PbSi₅Ge₆ (Cm) was studied in DFT-PBE, where its density of states within about 0.4 eV of the Fermi energy equals 0.072 states/eV per atom.
Within SevenNet-0+D3(BJ) (machine-learned potential), GeSi5N8 (Pm) (-2.4% biaxial strain in the (001) plane) is found to have a mean atomic volume of 10.4 A^3/atom.